Within r²SCAN+rVV10, Nd11As11Se10 (C2/m) is found to have a weighted surface energy of the Wulff shape of 0.78 J/m^2, a fraction of the Wulff shape covered by the predominant {hkl} family of 38 %, a degree of flatness of the equilibrium particle shape of 1.48, an elongation of the equilibrium morphology of 1.02, a sphericity of the Wulff shape of 0.83 and a formation energy ΔE_f for a 5 nm crystallite of -1.531 eV per atom.
HfSc2N3 (P-3m1) was studied in r²SCAN+rVV10, where its D_calc equals 7.56 g cm⁻³, its ΔE vs. competing phases equals 13 meV atom⁻¹, its E_coh equals 7.15 eV per atom and its N(E_F) equals 0.17 per eV per atom.
Within DFT (LDA), Mo2FeB2 (P4/mbm) is found to have a compression modulus of 334 GPa.
Within r²SCAN, against HSE06's band edges, the point defect P_S in MgAgAsS3 (P2_13) is found to have a peak position of the acceptor luminescence band of 1.09 eV and a classical capture barrier of 0.72 eV.
Al5Ir4Ba (P4/nmm) was studied in r²SCAN+rVV10 (remark: the magnetic order is undecided), where its net spin moment equals 0.0 μB/atom.
Within DD-r²SCANH with spin-orbit coupling, MgSc8S14H6Se2 (C2) is found to have a calculated energy gap of 3.3 eV.
Within DFT (r2SCAN), Ga2ZnBa2N4 (P2_1/c) is found to have a formation enthalpy of -0.5 eV per atom.
Ge7OsSi8S32 (P-4) was studied in r²SCANh, where its calculated energy gap equals 1.5 eV.